First-principles data

Cr3Si-type V3Co, at the lattice parameters of V3Ir / LAK / magnetic moment per atom 0.07 μB per atom
TiF2 (space group Fm-3m) / HSE06+D3(BJ) / magnetic moment per atom 0.67 μB per atom
RuRhAgCu (space group F-43m, #216) / LDA / magnetic moment per atom 0.00 μB per atom
Ru3Al (space group Fm-3m, #225), at the lattice parameters of Cu3Al / r²SCAN / magnetic moment per atom 0.36 μB per atom
TiWCuNi (space group F-43m, #216), at the lattice parameters of TiWMoNi / PBE / magnetic moment per atom 0.15 μB per atom
TiRuCN (space group P4/mmm, #123), at the lattice parameters of TiHfCN / WC / magnetic moment per atom 0.27 μB per atom
VZr2N3 (space group I4/mmm, #139), at the lattice parameters of HfZr2N3 / LDA / magnetic moment per atom 0.14 μB per atom
VTaCO (space group P-6m2), on the lattice of VTaCN / r²SCAN / magnetic moment per atom 0.14 μB per atom
CaNiF3 (space group Pm-3m, #221) / r²SCAN / magnetic moment per atom 0.26 μB per atom
VZr2CN2 (space group I4mm, #107) / PBE / magnetic moment per atom 0.20 μB per atom
CdCo2Ge (space group Fm-3m) / SCAN / magnetic moment per atom 0.47 μB per atom
Hf3VN4 (space group Pm-3m) / LDA (VWN) (remark: not the ground state) / magnetic moment per atom 0.17 μB per atom
TiCl2 (space group Fm-3m) / revPBE / magnetic moment per atom 0.67 μB per atom
LiNi2Si (space group Fm-3m, #225), at the lattice parameters of LiCu2Si / WC / magnetic moment per atom 0.00 μB per atom
CoPtNiAl3 (space group P4mm, #99), at the lattice parameters of IrPtNiAl3 / LDA / magnetic moment per atom 0.04 μB per atom
RhCuAg2 (space group P4/mmm) / WC / magnetic moment per atom 0.10 μB per atom
Heusler HfNi2Al (space group Fm-3m), on the lattice of HfNi2Ga / PBEsol / magnetic moment per atom 0.00 μB per atom
FeAg (space group P4/mmm, #123) / PBE / magnetic moment per atom 1.43 μB per atom
WNi (space group Pm-3m), on the lattice of WMo / PBEsol / magnetic moment per atom 0.00 μB per atom
KVF3 (space group Pm-3m), on the lattice of KMgF3 / PBEsol+U / magnetic moment per atom 0.60 μB per atom
TiBr2 (space group Fm-3m, #225) / HSE06+D3(BJ) / magnetic moment per atom 0.67 μB per atom
TiAgCu2 (space group I-4m2), on the lattice of TiAgAl2 / PBEsol / magnetic moment per atom 0.16 μB per atom
CoNiAl2 (space group P4/mmm) / PBEsol / magnetic moment per atom 0.11 μB per atom
HfNi2 (space group Fd-3m, #227), at the lattice parameters of YNi2 / r²SCAN / magnetic moment per atom 0.00 μB per atom
FeAg3 (space group Pm-3m, #221) / PW91 (remark: not the ground state) / magnetic moment per atom 0.73 μB per atom
antiperovskite Ni3CdC (space group Pm-3m, #221), at the lattice parameters of Ni3CdN / PBE / magnetic moment per atom 0.00 μB per atom
TiNiGe (space group F-43m), on the lattice of TiNiSb / PBEsol / magnetic moment per atom 0.00 μB per atom
TaCo2Al (space group P4/mmm, #123), at the lattice parameters of TaRu2Al / LDA / magnetic moment per atom 0.19 μB per atom; vs measured: unstrained TaCo2Al (L2_1, Fm-3m): saturation moment per atom 0.375 μB
TiIrCoAl (space group P4mm) / PBE (remark: doubtful) / magnetic moment per atom 0.26 μB per atom
TiNi2Sn (space group Fm-3m, #225), at the lattice parameters of ScNi2Sn / LDA / magnetic moment per atom 0.00 μB per atom
TiAgPt2 (space group P-6m2, #187), at the lattice parameters of TiAgAl2 / vdW-DF2 / magnetic moment per atom 0.11 μB per atom
HfNi2Sn (space group Fm-3m, #225), at the lattice parameters of TiNi2Sn / r2SCAN+rVV10 / magnetic moment per atom 0.00 μB per atom